Calculated properties

According to the RPA on formation and cohesion (on r²SCAN's orbitals), LiTcO$_4$·3H$_2$O in P6$_3$mc, no. 186 has a RPA cohesive energy of 3.91 eV per atom and a RPA energy of formation ΔE$_f$ of -1.275 eV per atom.